Simulation summary

HSE06-D3(BJ)//r²SCAN+rVV10 gives the etch step (*O)2SiF2 + NF3(g) → (*O)SiF3 + *ONF2 (NF3 breaking the Si-O back bond) on amorphous SiO2 with an areal fluorine density of 4.1 atoms/nm² (Si center, neighbors before reaction F (1.56 Å), F (1.58 Å), O (1.60 Å) and O (1.61 Å), scission of the 1.61 Å bond, 1.45 nm² cell) (remark: not checked against measurements; one patch of a glass that a learned potential made; one site of one small amorphous model; the surface is metastable, as it has a lower form) a reactant adsorption energy (negative if bound) of -0.20 eV, a reaction energy from separated reactants to product of -0.19 eV and a net energy change from non-interacting reactants to product at the preferred site among those tested of -0.30 eV.